When NH4CdBr3 in Pnma is calculated with HSE06, the high-frequency dielectric constant is 3.41, the refractive index n is 1.85, the double refraction is 0.081, the below-gap reflectance is 0.088 and the αel is 16.1 Å³ per formula unit. We ran r²SCAN on OsMg2BaH8 in P4_2/mmc (remark: has imaginary modes) and found that its high-frequency dielectric constant is 4.22, its refractive index n is 2.05, its double refraction is 0.093, its below-gap reflectance is 0.119, its αel is 16.5 Å³ per formula unit and its highest longitudinal-optic (LO) polar mode frequency is 1811 1/cm.